Simulation summary

ordered Ga0.5Al0.5N (R-3m), (11-20) surface plane, 5.9 Å thick | PBE | γ_surf 2.12 J/m²